LAK predicts that the (010) orthorhombic SrS3 surface [Aea2, #41] (16.1 Å thin film) (remark: doubtful: it includes the strain energy of another functional's geometry) has a specific surface energy of 0.37 J/m^2.